Simulation summary

compound; symmetry; case; method; remark; result
interstitial O at the coincidence interface of CoAl(110) with Si-terminated 3C-SiC(111); -; one solute atom per 0.90 nm², matched at 8:11 surface cells, rotated by 12.4°, SiC strained by 3.1% and -3.3%; DFT-PBEsol; "the same calculation in r2SCAN missed its lab check; an idealized interface, with no sites tried inside the SiC; the host has moments that may be an artifact; the interface was relaxed in a higher electronic state; includes a transfer of charge that parted faces wouldn't have"; Rice-Wang change in work of separation per solute atom, solute on the SiC fracture surface (negative if embrittling) -0.99 eV
Σ35 (513)[11-2] symmetric tilt grain boundary in fcc Ir; -; -; DFT (r2SCAN); -; r_max of interstitial sites (site centre to nearest nucleus) 2.08 angstrom
second transition state in the aqueous cleavage of the Si-N bond of SiF3-NHSiH3 (a cluster model of silicon nitride) by water; -; "3 further explicit waters, in pure water, associative path; at this point: H transfer"; ωB97M-V/SMD//B3LYP-D4; -; "Wiberg bond order (WBO) of the silicon–nitrogen bond to the leaving group 0.77; IAO atomic charge at the Si centre 1.97 e; charge of the departing N atom in the intrinsic atomic orbital basis -1.20 e"
gaseous La(vinyl)Cl2; -; name: dichloro(vinyl)lanthanum; ωB97M-V//ωB97X-D3(BJ); not checked against measurements; "vertical ionisation energy (VIE) 9.55 eV; adiabatic IE with rearrangement upon ionization 8.30 eV; EA_v 0.81 eV; adiabatic electron affinity 0.97 eV; anion vertical electron detachment energy (VEDE) 1.11 eV"
WCl6 adsorbed on α-quartz SiO2(0001) with 9.7 geminal silanols per nm²; -; coverage 0.70 per nm², intact; r²SCAN+rVV10; -; "surface distortion energy 0.01 eV; adsorbate deformation energy 0.00 eV; interaction energy of the deformed adsorbate and surface -0.45 eV; nonlocal correlation contribution to the adsorption energy (dispersion) -0.33 eV"
trifluoroacetylacetone (enol) adsorbed on Si(100)-(2×1), with one Cl on each dimer atom; -; adsorbed as the whole molecule, 0.85 per square nanometre; HSE06-D3//r²SCAN+rVV10; not checked against measurements; E_ad (negative values indicate attraction to the surface) -0.39 eV
ScNi; Pm-3m; -; r²SCAN with spin–orbit coupling; not checked against measurements; "spin-summed Fermi surface area 42.5 Å⁻²; mean Fermi velocity v_F 6.36 ×10⁵ m/s; g(E_F), electronic density of states per atom at the Fermi level 0.652 states/(eV atom)"
InGaZnO4 in a low-density amorphous state at 5.53 g/cm³; -; "O atom (bonded to 3 In and 1 Zn; 3.86 Å from the defect) at interstitial H (charge +1; as a hydroxyl; nearest metals Zn at 2.4 Å, Ga at 2.5 Å, Ga at 2.5 Å, In at 2.6 Å and In at 3.0 Å)"; HSE06 on r²SCAN geometries; "such values missed their lab check; a learned potential made the glass"; ¹⁷O C_Q -2.64 MHz